Simulation summary

According to ωB97M-V/SMD//B3LYP-D4, the rupture of the Si–N linkage of Si(NH₂)₂(OH)-N(SiH₃)₂, a molecular model of silicon nitride, by HF together with H₃PO₄ in aqueous medium (3 further explicit waters, etchant at 1 mol/L, its parts already together, associative path) (remark: this method missed its lab check) has a Gibbs energy of the seventh transition state relative to the separated reactants (Si-N breaks, 25 °C) of -55.4 kJ/mol and a Gibbs energy of the product complex relative to the separated reactants (25 °C) of -102.9 kJ/mol.